{"compound": "W4GaGeC2", "space_group": "P-6m2", "method": "MACE-MPA-0 (machine-learned potential)", "ΔHf [eV/atom]": 0.06}
{"compound": "Sc₃CrN", "space_group": "Pm-3m, #221", "method": "DFT-PBEsol", "remark": "not the ground state", "ΔHf [eV/atom]": -0.58}
{"compound": "CoNiV₂P₄", "space_group": "P-3m1, #164", "method": "RPA@r2SCAN", "ΔHf [eV/atom]": -0.59}
{"compound": "WTa₂S₂Se₂Te₂", "space_group": "P3m1, #156", "method": "DFT (r2SCAN)", "remark": "doubtful: it includes the strain energy of another functional's geometry", "ΔHf [eV/atom]": -0.63}